Calculated properties

HSE06+BSE gives tetragonal indium molybdenum oxide (In$_2$MoO$_6$) [I-42m, no. 121] a ground-state direct-exciton binding energy of 0.518 eV, an E$_X$ (lowest bright state) of 3.444 eV and a n$_{BSE}$(589 nm) of 2.163.

HSE06+BSE gives rhombohedral CIN [R3m, no. 160] (at a pressure of 2 GPa) a ground-state direct-exciton binding energy of 1.329 eV, an E$_X$ (lowest bright state) of 4.252 eV and a n$_{BSE}$(589 nm) of 2.134.